{"formula": "α-cristobalite SiO2(101) surface with 4.9 single silanol groups per nm²", "case": "band of the Si-O stretch of OH bonded to Si (mixed with the bend of OH bonded to Si; motion of the slab's own bonds; 5 modes per cell) at the reacting site after the step Hf-O-H* + AlMe3 → Hf-O-AlMe2* + CH4 (earlier: HfCl4 binds at O-H and loses Cl as HCl, then H2O replaces the grafted group's Cl with OH, releasing HCl (three times)), lateral cell size 1.6 nm²", "xc": "DFT-PBEsol", "remark": "such values missed their lab check in r2SCAN+rVV10; the product may have lower forms", "intensity-weighted mean harmonic frequency [cm-1]": 927}